AlNi2P(001) surface (P21/c), 7.8 Å thick film; LDA; density of states N(E) averaged over approximately E_F ± 0.2 eV: 0.598 states/eV per atom